monoclinic Tl2AsPF8 (space group C2) by r²SCAN => theoretical density 5.016 g cm⁻³, average nearest-neighbor distance 1.936 Å, lattice constant a 11.71 Å, cell length b 4.701 Å, lattice parameter β (conventional cell) 103.6 degrees, mean As–neighbor distance (4 nearest neighbors) 1.842 Å
rhombohedral PdIn (space group R-3m) by r²SCAN => theoretical density 10.53 g cm⁻³, average nearest-neighbor distance 2.826 Å, mean Pd–neighbor distance (8 nearest neighbors) 2.830 Å
cubic ZnNi2Sb (space group Fm-3m) by r²SCAN => theoretical density 9.281 g cm⁻³, average nearest-neighbor distance 2.606 Å, lattice constant a 6.018 Å, mean Zn-site bond distance (CN = 8) 2.606 Å
rhombohedral Ga2In2AlN5 (space group R-3m) by HSE => theoretical density 7.476 g cm⁻³, average nearest-neighbor distance 2.158 Å, lattice constant a 3.075 Å, lattice constant c 37.94 Å, mean Ga-site bond distance (CN = 6) 2.141 Å